Computed values

La2(CN2)NI (Cmmm, orthorhombic) by r²SCAN -> distance to the convex hull 0.0 meV/atom, cohesive energy of the solid 5.84 eV per atom, density 5.50 g cm⁻³, energy of formation including the spin-orbit interaction -1.390 eV per atom
Sr2La3Sn4 (P2_1/c, monoclinic) by r²SCAN -> average volume per atom 34.9 Å³ per atom
CaMg2Si2 (I4/mmm, tetragonal) by r²SCAN -> E_f -0.34 eV per atom
GaAtCl (C2/m, monoclinic) by r2SCAN+rVV10 -> energy offset between the first and second valence bands 0.83 eV
KSbO3-type La3Ir3O11 by r²SCAN -> average partial charge on lanthanum by Bader partitioning 2.17 e, average partial charge on iridium by Bader partitioning 1.84 e, average partial charge on oxygen by Bader partitioning -1.09 e
CaPd3Bi (Imma, orthorhombic) by r²SCAN -> CIE L* 79, a* coordinate in CIELAB color space 2, CIELAB b* 3, CIELAB chroma C* 3
Mg6MnVO8 (P4/mmm, tetragonal) by r2SCAN+U -> average volume per atom 9.7 Å³ per atom
ZnSnSbAs (Cc, monoclinic) by GW (G0W0@HSE06) -> calculated Eg^dir 0.59 eV, QP weight at the VBM 0.76, quasiparticle residue at the bottom of the conduction band 0.77, calculated E_gap with SO coupling 0.50 eV, calculated min. direct gap (incl. SOC) 0.50 eV
ZnGa4Al (C2/c) by r²SCAN -> hyperbolic bandwidth 0.00 eV, mean interband ε″ (800–2500 nm) 113
Ta3Co4B7 (Cmcm, orthorhombic) by r²SCAN -> N(EF) including spin-orbit coupling 0.36 per eV per atom, cohesion energy calculated with SO coupling 6.60 eV per atom
SrLa7Cu3ZnO16 (P1, triclinic) by r²SCAN -> number of 5d electrons per lanthanum atom in filled states 1.2, normalized first moment of the occupied La 5d projected density of states about the VBM -3.16 eV, number of 4f electrons per lanthanum atom in filled states 0.2, normalized first moment of the occupied La 4f projected density of states about the VBM -2.31 eV, number of 3d electrons per copper atom in filled states 9.2, normalized first moment of the occupied Cu 3d projected density of states about the VBM -2.66 eV
Rb2CeMnO4 (P2/m, monoclinic) by r2SCAN+U -> hole effective mass mh* at 2° to the [10−1] axis 1.9 mₑ, effective hole mass parallel to b 8.6 mₑ, hole effective mass mh* at 11° to the [101] axis 14 mₑ
AcTiAsO2 (Cmcm, orthorhombic) by r²SCAN -> CIE L* 64, a* coordinate in CIELAB color space 2, CIELAB b* -7, CIELAB chroma C* 7
Li2CrTc3O8 (R3m, rhombohedral) by r2SCAN+U -> opposite-spin valence band edge below the VBM 0.62 eV, energy of the other spin channel's band edge above the conduction band minimum 0.40 eV
ScOF (P21/c) by r²SCAN -> modulus of the oxygen nuclear quadrupole coupling e²Qq/h 0.626 MHz, highest O NQR frequency 0.183 MHz, electric field gradient Vzz at F -4.08 ×10²¹ V/m², asymmetry parameter of the electric field gradient at F 0.61
Ca4Pd2Cu (Cm, monoclinic) by r²SCAN -> free-carrier plasma frequency 2.78 eV, root-mean-square Fermi velocity 4.54 ×10⁵ m/s, figure of merit ρ0λ 31.1 ×10⁻¹⁶ Ω m², plasma frequency along the direction where it is lowest 2.45 eV, largest intraband plasma frequency 3.15 eV, ρλ along the most favorable axis 25.3 ×10⁻¹⁶ Ω m²